Computed values

initially clean NiAl(110) with 4.3 Cl atoms added per nm², recoil ejection of Al from the surface, kick along the outward normal to the Al atom, which has 6 Al-Ni, 4 Al-Al and 1 Al-Cl bonds to the surface and lies 1.92 Å below the highest atom, 0.92 nm² cell at 0 K, one trajectory after a recoil of 9.264 eV / r2SCAN molecular dynamics / net upward shift of the aluminum atom 6.7 fs into the trajectory 0.54 Å / net upward shift of the aluminum atom 13.94 fs into the trajectory 1.07 Å / net upward shift of the aluminum atom 22.16 fs into the trajectory 1.58 Å / net upward shift of the aluminum atom 30.9 fs into the trajectory 2.05 Å / net upward shift of the aluminum atom 40.14 fs into the trajectory 2.52 Å / net upward shift of the aluminum atom 51.67 fs into the trajectory 3.05 Å
O-modified Al(111) (3.6 O nm⁻² added to the bare surface), recoil ejection of Al from the surface, outward kick perpendicular to the surface on the Al atom (6 Al-Al plus 2 Al-O surface bonds, 0.61 Å below the top atom), 0.83 nm² supercell at 0 K, one trajectory after 6.779 eV recoil / r2SCAN molecular dynamics / net upward shift of the aluminum atom 7.82 fs into the trajectory 0.54 Å / net upward shift of the aluminum atom 15.87 fs into the trajectory 1.08 Å / net upward shift of the aluminum atom 22.83 fs into the trajectory 1.52 Å / net upward shift of the aluminum atom 31.91 fs into the trajectory 2.06 Å / net upward shift of the aluminum atom 42.25 fs into the trajectory 2.59 Å / net upward shift of the aluminum atom 52.24 fs into the trajectory 3.03 Å